Simulation summary

GGA-PBEsol predicts that ScCuGa₂ (space group Cmcm) has a bulk modulus K of 106 GPa.